DFT results

At the r2SCAN level, dicesium lithium chromicyanide (Cs2LiCr(CN)6) in P2_1/c shows an n-type DOS effective mass of 4.9 m_0, an effective conduction band density of states (300 K) of 2.8e+20 cm^-3, an energy distance to the next-lowest conduction band with the same spin orientation of 0.02 eV, a m_h of 10 m_0, a density of states effective mass of holes of 7.7 m_0 and a 300 K effective density of valence-band states N_V of 5.4e+20 cm^-3.

According to r²SCAN+U, MgMn4O8 in C2/m has an n-type DOS effective mass of 3.8 m_0, an effective conduction band density of states (300 K) of 1.8e+20 cm^-3, an energy distance to the next-lowest conduction band with the same spin orientation of 0.38 eV, a m_h of 3.3 m_0, a density of states effective mass of holes of 3.5 m_0 and a 300 K effective density of valence-band states N_V of 1.7e+20 cm^-3.

According to r²SCAN+U, Ca2CoNbO6 in P2_1/c has an n-type DOS effective mass of 2.1 m_0, an effective conduction band density of states (300 K) of 7.6e+19 cm^-3, an energy separation to the next conduction band of 0.00 eV, a m_h of 4.7 m_0, a density of states effective mass of holes of 10 m_0 and a 300 K effective density of valence-band states N_V of 8.5e+20 cm^-3.

At the r²SCAN+U level, Ce2HCl3 in C2/m shows an n-type DOS effective mass of 4.6 m_0, an effective conduction band density of states (300 K) of 2.4e+20 cm^-3, an energy distance to the next-lowest conduction band with the same spin orientation of 0.00 eV, a m_h of 4.4 m_0, a density of states effective mass of holes of 3.7 m_0 and a 300 K effective density of valence-band states N_V of 1.8e+20 cm^-3.

At the r²SCAN+rVV10 level, MoO(AsF6)F3 in P21/c shows an n-type DOS effective mass of 20 m_0, an effective conduction band density of states (300 K) of 2.2e+21 cm^-3, an energy separation to the next conduction band of 0.00 eV, a density of states effective mass of holes of 34 m_0, a 300 K effective density of valence-band states N_V of 5.1e+21 cm^-3 and a splitting of the top two valence bands of 0.00 eV.

At the r2SCAN level, half-Heusler CoNbSn shows an n-type DOS effective mass of 3.1 m_0, an effective conduction band density of states (300 K) of 1.4e+20 cm^-3, an energy separation to the next conduction band of 0.09 eV, a m_h of 1.2 m_0, a density of states effective mass of holes of 6.4 m_0 and a 300 K effective density of valence-band states N_V of 4.1e+20 cm^-3.

At the r2SCAN level, HfO3Zn in R-3c shows an n-type DOS effective mass of 0.41 m_0, an effective conduction band density of states (300 K) of 6.7e+18 cm^-3, an energy separation to the next conduction band of 1.35 eV, a m_h of 1.4 m_0, a density of states effective mass of holes of 4.1 m_0 and a 300 K effective density of valence-band states N_V of 2e+20 cm^-3.

At the r2SCAN level, HgIr2O6 in C2/m shows an n-type DOS effective mass of 6.7 m_0, an effective conduction band density of states (300 K) of 4.4e+20 cm^-3, an energy distance to the next-lowest conduction band with the same spin orientation of 0.00 eV, a m_h of 0.96 m_0, a density of states effective mass of holes of 1.2 m_0 and a 300 K effective density of valence-band states N_V of 3.2e+19 cm^-3.

According to r²SCAN+rVV10, C12H8AgN3O3S in P-1 has an n-type DOS effective mass of 8.3 m_0, an effective conduction band density of states (300 K) of 6e+20 cm^-3, an energy separation to the next conduction band of 0.19 eV, a m_h of 5.5 m_0, a density of states effective mass of holes of 4.9 m_0 and a 300 K effective density of valence-band states N_V of 2.7e+20 cm^-3.

According to r2SCAN, ordered Mg0.5Zn0.5S in P3m1 has an n-type DOS effective mass of 0.23 m_0, an effective conduction band density of states (300 K) of 2.8e+18 cm^-3, an energy separation to the next conduction band of 1.77 eV, a m_h of 1.4 m_0, a density of states effective mass of holes of 2.4 m_0 and a 300 K effective density of valence-band states N_V of 9.4e+19 cm^-3.

According to r²SCAN+rVV10, K2C6O4Br2·2H2O in P2_1/c has an n-type DOS effective mass of 16 m_0, an effective conduction band density of states (300 K) of 1.5e+21 cm^-3, an energy separation to the next conduction band of 0.00 eV, a m_h of 3.5 m_0, a density of states effective mass of holes of 9.5 m_0 and a 300 K effective density of valence-band states N_V of 7.4e+20 cm^-3.

At the r²SCAN+U level, FeO6Ra2W in I4/mmm shows an n-type DOS effective mass of 2.4 m_0, an effective conduction band density of states (300 K) of 9.6e+19 cm^-3, an energy distance to the next-lowest conduction band with the same spin orientation of 0.39 eV, a m_h of 5.1 m_0, a density of states effective mass of holes of 13 m_0 and a 300 K effective density of valence-band states N_V of 1.2e+21 cm^-3.

At the r²SCAN+rVV10 level, Cs2LaLuS4 in P-3m1 shows an n-type DOS effective mass of 1.4 m_0, an effective conduction band density of states (300 K) of 4.1e+19 cm^-3, an energy separation to the next conduction band of 0.40 eV, a m_h of 3.3 m_0, a density of states effective mass of holes of 8.6 m_0 and a 300 K effective density of valence-band states N_V of 6.3e+20 cm^-3.

At the r²SCAN+rVV10 level, CsRbNa2S2 in P4mm shows an n-type DOS effective mass of 0.30 m_0, an effective conduction band density of states (300 K) of 4.2e+18 cm^-3, an energy separation to the next conduction band of 0.37 eV, a m_h of 2.2 m_0, a density of states effective mass of holes of 3.4 m_0 and a 300 K effective density of valence-band states N_V of 1.6e+20 cm^-3.

According to r²SCAN+rVV10, Dy3NpRb4S8 in R-3m has an n-type DOS effective mass of 0.57 m_0, an effective conduction band density of states (300 K) of 1.1e+19 cm^-3, an energy distance to the next-lowest conduction band with the same spin orientation of 0.01 eV, a separation between the spin-up and spin-down conduction band minima of 0.13 eV, a m_h of 2.1 m_0 and a density of states effective mass of holes of 2.6 m_0.

At the r2SCAN level, NaAlMo2O8 in C2/c shows an n-type DOS effective mass of 5.7 m_0, an effective conduction band density of states (300 K) of 3.4e+20 cm^-3, an energy separation to the next conduction band of 0.08 eV, a m_h of 6.2 m_0, a density of states effective mass of holes of 6.1 m_0 and a 300 K effective density of valence-band states N_V of 3.8e+20 cm^-3.

According to r²SCAN+U, CoFeF4 in Pnc2 has an n-type DOS effective mass of 31 m_0, an effective conduction band density of states (300 K) of 4.3e+21 cm^-3, an energy distance to the next-lowest conduction band with the same spin orientation of 0.23 eV, a m_h of 42 m_0, a density of states effective mass of holes of 26 m_0 and a 300 K effective density of valence-band states N_V of 3.2e+21 cm^-3.

According to r2SCAN, Li2O8W2Zn in P-1 has an n-type DOS effective mass of 4.5 m_0, an effective conduction band density of states (300 K) of 2.4e+20 cm^-3, an energy separation to the next conduction band of 0.17 eV, a m_h of 1.2 m_0, a density of states effective mass of holes of 2.6 m_0 and a 300 K effective density of valence-band states N_V of 1.1e+20 cm^-3.

According to r2SCAN, C2CuNaO10Ra4 in I-42m has an n-type DOS effective mass of 2.9 m_0, an effective conduction band density of states (300 K) of 1.3e+20 cm^-3, an energy separation to the next conduction band of 3.49 eV, a m_h of 2.8 m_0, a density of states effective mass of holes of 4.6 m_0 and a 300 K effective density of valence-band states N_V of 2.5e+20 cm^-3.

According to r²SCAN+rVV10, ordered Cs0.5Na0.5AlCl4 in R-3 has an n-type DOS effective mass of 0.43 m_0, an effective conduction band density of states (300 K) of 7.2e+18 cm^-3, an energy separation to the next conduction band of 1.24 eV, a m_h of 9.9 m_0, a density of states effective mass of holes of 23 m_0 and a 300 K effective density of valence-band states N_V of 2.7e+21 cm^-3.

At the r²SCAN+rVV10 level, CsI4Na2Tl in P2/m shows an n-type DOS effective mass of 0.76 m_0, an effective conduction band density of states (300 K) of 1.6e+19 cm^-3, an energy separation to the next conduction band of 0.45 eV, a m_h of 1.4 m_0, a density of states effective mass of holes of 3.4 m_0 and a 300 K effective density of valence-band states N_V of 1.6e+20 cm^-3.

At the r²SCAN+U level, Cl6Tl2U in P2_1/c shows an n-type DOS effective mass of 20 m_0, an effective conduction band density of states (300 K) of 2.3e+21 cm^-3, an energy distance to the next-lowest conduction band with the same spin orientation of 0.00 eV, a separation between the spin-up and spin-down conduction band minima of 0.88 eV, a m_h of 25 m_0 and a density of states effective mass of holes of 7.2 m_0.

At the r2SCAN level, AsGe2NaO6 in C2/c shows an n-type DOS effective mass of 1.8 m_0, an effective conduction band density of states (300 K) of 6e+19 cm^-3, an energy separation to the next conduction band of 0.41 eV, a m_h of 4.0 m_0, a density of states effective mass of holes of 6.5 m_0 and a 300 K effective density of valence-band states N_V of 4.1e+20 cm^-3.

According to r²SCAN+rVV10, BaHg2Rb2Se4 in C2/m has an n-type DOS effective mass of 0.23 m_0, an effective conduction band density of states (300 K) of 2.7e+18 cm^-3, an energy separation to the next conduction band of 0.47 eV, a m_h of 1.2 m_0, a density of states effective mass of holes of 5.5 m_0 and a 300 K effective density of valence-band states N_V of 3.2e+20 cm^-3.